At the PET-OMat-S (machine-learned potential) level, In3AuAs2Te2 (P-4m2, No. 115) (+4.5% [110]/[001] shear strain) shows a lowest q = 0 optical phonon frequency ν_opt (minus sign if imaginary) of 17.60 cm⁻¹.
At the GGA-PBEsol level, AlGa4ScP6 (P3m1, No. 156) shows a lowest q = 0 optical phonon frequency ν_opt (minus sign if imaginary) of 18.11 cm⁻¹, a ⟨ε∞⟩ of 10.34, a n_avg (long-wavelength limit, mean over directions) of 3.216 and a birefringence n∥ − n⊥ relative to the optic axis of 0.017.
At the r²SCAN level, Ac2CdO4 (I4/mmm, No. 139) (using the MgAc2O4 cell parameters) shows a lowest q = 0 optical phonon frequency ν_opt (minus sign if imaginary) of -168.6 cm⁻¹.
According to PET-OMAD-S (machine-learned potential), K2Rb3CsAs2 (P3m1, No. 156) (under 2 GPa) has a lowest q = 0 optical phonon frequency ν_opt (minus sign if imaginary) of 41.47 cm⁻¹.
At the EAM (force field) level, AlPdMg2 (P6_3/mmc, No. 194) shows a lowest q = 0 optical phonon frequency ν_opt (minus sign if imaginary) of -52.96 cm⁻¹.
At the r²SCAN level, ZnHg2Cd2Se5 (Cm, No. 8) shows a lowest q = 0 optical phonon frequency ν_opt (minus sign if imaginary) of 19.92 cm⁻¹.
According to GGA-PBEsol, Ca3AsClBr2 (P4/mmm, No. 123) has a lowest q = 0 optical phonon frequency ν_opt (minus sign if imaginary) of 35.57 cm⁻¹, a ⟨ε∞⟩ of 5.091, a n_avg (long-wavelength limit, mean over directions) of 2.256 and a birefringence n∥ − n⊥ relative to the optic axis of 0.055.
At the SG4 level, GaAl3P2Bi2 (R3m, No. 160) (-1.5% isotropic strain within the (0001) plane) shows a lowest q = 0 optical phonon frequency ν_opt (minus sign if imaginary) of 19.84 cm⁻¹.